Simulation summary

Formula & Space group & Functional & Remark & Density ρ [g cm⁻³] & Mean nearest-neighbour (NN) spacing [Å] & Length of lattice vector a [Å] & Unit-cell parameter c [Å] & Average of the 4 shortest interatomic distances from the Co site [Å] \\
\hline
MgCo$_{2}$O$_{3}$ & P3m1 & DFT-PBE & not the ground state & 4.463 & 1.962 & 3.240 & 7.783 & 1.968 \\